Simulation summary

Formula & Space group & Case & Functional & Result & measured \\
\hline
tetragonal BaAu2Pb2 & I4/mmm & treated as non-magnetic & r2SCAN meta-GGA & ρ_calc 10.75 g/cc; cohesive energy per atom 3.40 eV/atom; electronic density of states at the Fermi level N(EF) 0.40 per eV per atom & - \\
orthorhombic RbBi3O4F2 & Amm2 & - & r2SCAN meta-GGA & ρ_calc 7.28 g/cc; energy above the lowest-energy combination of other phases 110 meV per atom; cohesive energy per atom 3.76 eV/atom & - \\
RbPdAuCl4 & P21/c & - & r²SCAN+rVV10 & ρ_calc 4.67 g/cc; energy above the lowest-energy combination of other phases 89 meV per atom; cohesive energy per atom 3.07 eV/atom & - \\
monoclinic Gd3Ni2 & C2/m & - & DFT (PBE) & ρ_calc 8.43 g/cc; energy above the lowest-energy combination of other phases 3 meV per atom; cohesive energy per atom 4.45 eV/atom; electronic density of states at the Fermi level N(EF) 1.01 per eV per atom & - \\
Ti3Ru4B3 & P63mc & - & DFT (PBEsol) & ρ_calc 8.19 g/cc; electronic density of states at the Fermi level N(EF) 0.77 per eV per atom & - \\
double perovskite LiLa2MoO6 & - & - & r²SCAN+U & ρ_calc 6.27 g/cc; energy above the lowest-energy combination of other phases -4 meV per atom & - \\
monoclinic KBOS & Cc & - & r²SCAN+rVV10 & ρ_calc 2.00 g/cc; cohesive energy per atom 5.07 eV/atom & - \\
Sr-åkermanite (strontium magnesium disilicate) & P-421m & - & r2SCAN meta-GGA & ρ_calc 3.68 g/cc; energy above the lowest-energy combination of other phases -18 meV per atom; cohesive energy per atom 6.12 eV/atom & - \\
rhombohedral CsPbAs & R3m & - & r²SCAN+rVV10 & ρ_calc 6.22 g/cc; energy above the lowest-energy combination of other phases 18 meV per atom; cohesive energy per atom 2.79 eV/atom & - \\
Li5Co2Al3 & P4/mmm & - & DFT (PBE) & ρ_calc 2.54 g/cc; energy above the lowest-energy combination of other phases 30 meV per atom; cohesive energy per atom 3.10 eV/atom; electronic density of states at the Fermi level N(EF) 0.49 per eV per atom & - \\
cubic Sr3Pt3Bi4 & I-43d & - & r2SCAN meta-GGA & ρ_calc 10.05 g/cc; energy above the lowest-energy combination of other phases 71 meV per atom; cohesive energy per atom 3.88 eV/atom; electronic density of states at the Fermi level N(EF) 0.70 per eV per atom & - \\
tetragonal BaCd(N3)4 & I-42m & - & r2SCAN meta-GGA & ρ_calc 2.07 g/cc; energy above the lowest-energy combination of other phases 298 meV per atom; cohesive energy per atom 4.18 eV/atom & - \\
tetragonal KIr4SiAs2 & P4/mmm & treated as non-magnetic & r2SCAN meta-GGA & ρ_calc 10.89 g/cc; cohesive energy per atom 5.47 eV/atom; electronic density of states at the Fermi level N(EF) 0.409 per eV per atom & - \\
cubic TlF (thallium(I) fluoride) & Fm-3m & - & r2SCAN meta-GGA & ρ_calc 8.60 g/cc; energy above the lowest-energy combination of other phases 61 meV per atom; cohesive energy per atom 3.30 eV/atom & TlF (Pbcm): cohesive energy = 582 kJ/mol (heats of formation); TlF (orthorhombic, Pbcm): density = 8.36 g/cm³ \\
orthorhombic RbTe & Pbam & - & r²SCAN+rVV10 & ρ_calc 4.58 g/cc; energy above the lowest-energy combination of other phases -26 meV per atom; cohesive energy per atom 2.70 eV/atom & - \\
monoclinic Mn2ZrN2 & C2/m & - & r²SCAN+rVV10 & ρ_calc 6.27 g/cc; energy above the lowest-energy combination of other phases 82 meV per atom; cohesive energy per atom 5.55 eV/atom; electronic density of states at the Fermi level N(EF) 0.26 per eV per atom & - \\